Simulation summary

Crystal, Symmetry, Case, Method, Remark, Result
P substituting for Al at the (211) twin boundary in θ-CuAl2, -, "substituting for Al 1.5 Å from the boundary plane, one solute atom per 0.74 nm²", r2SCAN, not checked against measurements, E_seg vs. substitutional solute in bulk CuAl2 (E_seg < 0: segregation favored) -0.12 eV
elementary step SiFI3* → SiFI2* + I* on Si-terminated MoSi2(10-11) (hexagonal phase), -, -, rev-vdW-DF2, -, "Si-I bond length in the transition state (breaking bond) 2.67 Å; magnitude of the imaginary vibrational wavenumber at the saddle point, slab kept rigid 48 cm⁻¹; q_Bader(ads) at the TS -0.16 e; ZPE(TS) − ZPE(reactant state) -0.02 eV"
BCl3 adsorbed on a clean amorphous InGaZnO4 surface, -, "coverage 0.86 per nm², reacted: split into BCl2 (on O and Zn) and Cl (on Ga), 1 B-Cl bond opened", rev-vdW-DF2//r²SCAN+rVV10, "not checked against measurements; one small patch, and a learned potential made the glass; other products may be lower", "reaction energy for chemisorption from the gas, with reaction at the surface (negative = exothermic) -2.85 eV"
GeCl3(OH) → GeCl3 + OH (gas phase), -, -, PBE0-D3(BJ)//ωB97X-D3(BJ), not checked against measurements, BDE at 0 K 3.97 eV
dissociation step *N2 → 2 *N on the (110) facet of CoSi2 terminated by both Co and Si, -, -, rev-vdW-DF2, this method missed its lab check; a much lower path may exist, energy barrier for the surface reaction from the adsorbed initial state 1.84 eV; transition-state energy referenced to the vapor-phase reactant 1.18 eV
α-cristobalite SiO2(101) slab with single (Q3) silanols at a coverage of 4.9 nm⁻², -, "O atom (in C6H20HfN3O3Zr; bonded to H and Zr; accepting an H bond from O) of the adsorbed product of the step Zr-O-H* + Hf(NMe2)4 → Zr-O-Hf(NMe2)3* + HNMe2 (earlier: ZrCl4 binds at O-H and loses Cl as HCl, then H2O replaces the grafted group's Cl with OH, releasing HCl (three times)), surface concentration Γ = 0.61 nm⁻²", r²SCAN ΔSCF on r²SCAN+rVV10 geometries, "its lab check passed, but had no case like this; the product may have lower forms", "O 1s core ionization energy (relative to the vacuum level of the surface with no adsorbate, calibrated using one experimental peak) 537.80 eV; O 1s BE shift from the substrate signal -0.17 eV; initial-state term of ΔEB(O 1s) relative to the substrate line 0.00 eV; core-hole screening contribution to the O 1s BE shift relative to the substrate signal -0.17 eV"
W, Im-3m, Nb on W's site, r²SCAN + defect scattering theory, spin-orbit coupling would change it, dρ_0/dc (c → 0) 0.347 μΩ cm per at.%
supported Cu5 cluster on the bare (10-10) facet of ZnO in the wurtzite (B4) structure, -, no reaction with the surface, rev-vdW-DF2, the same calculation in r2SCAN+rVV10 missed its lab check, energy of the heaped or upright form less the flat-lying form 0.35 eV
cubic tantalum carbide (TaC), Fm-3m, "random substitution of tantalum by tungsten, defect-to-lattice-site ratio 2.9:100, corresponding to 6% of the tantalum positions", PBEsol, -, density of states at the Fermi level 0.33 states/(eV atom)
the product complex of the gas-phase silylation Al(CH3CH(CH3)O)(CH3)2 + Si2H6 → Al(CH3CH(CH3)O)(SiH3)(CH3) + SiH3CH3, -, singlet, ωB97X-D3(BJ), -, molar entropy at 298 K and 1 bar referenced to the isolated reactants -170.4 J/(mol K); length of the additional Al-Si bond between the two reactants 3.10 Å; Mayer bond order of the additional Al–Si bond between the two reactants 0.13; length of the additional Al-H bond between the two reactants 2.01 Å; Mayer bond order of the additional Al–H bond between the two reactants 0.19; Hirshfeld charge of the first reactant fragment 0.00 e
silicon (Si), -, "Co at a substitutional site, charge 0, spin 1/2, about C3v symmetry, nucleus: Si with 1 Co at 2.33 Å and 3 Si at 2.34 to 2.38 Å, 2.33 Å from the atom with the most spin, mean of 3 alike", r²SCAN on HSE06 geometries, not fully relaxed; may be spin-contaminated, site spin magnetisation (Voronoi-cell integration) -0.058 electrons
"OH/NH-covered β-Si3N4(0001), with 6.0 OH nm⁻² and 6.0 NH nm⁻²", -, "(cyclopentadienyl)tris(dimethylamido)hafnium adsorbed, A = 1.50 nm² per cell", r²SCAN+rVV10, the slab has a lower form, minimum distance between hydrogen atoms of the molecule and surface hydrogen atoms 1.99 Å; net Bader charge on the adsorbed molecule 0.03 e